Compound  Symmetry  System  Method  Remark  Result
monoclinic ordered W0.5Mo0.5S1.25Se0.75  Pm, monoclinic  +2.4% strain along the [100] axis, no transverse cell relaxation  GFN1-xTB (tight binding)  -  hole eff. mass (directional harmonic avg.) 0.965 m_0; energy relative to the unstrained structure 5.118 meV per atom; uniaxial stress (tension positive) 3.684 GPa
trigonal Te2MoO9  P-3m1, trigonal  at a pressure of 3 GPa  PBEsol  doubtful  hole eff. mass (directional harmonic avg.) 1.255 m_0
Be2MgZn2O5  Cm  +3% biaxial strain in the (001) plane  PBEsol  doubtful  hole eff. mass (directional harmonic avg.) 2.109 m_0
monoclinic SrC2N2Se2  C2/c, monoclinic  -  optB88-vdW  doubtful  hole eff. mass (directional harmonic avg.) 1.854 m_0